Simulation summary

clean Ru(0001), Mo atom (in F5Mo; bonded to 5 F, and to Ru of the surface) of the adsorbed product of the step MoF6 → MoF5* + F*, θ = 0.99 nm⁻² by r²SCAN+rVV10 (remark: the product may have lower forms) → shortest bond length Mo-F 1.84 Å, longest bond length Mo-F 2.11 Å, bond length Mo-Ru (to the surface) 2.22 Å, height above the adsorbate-free surface's top heavy atom 2.2 Å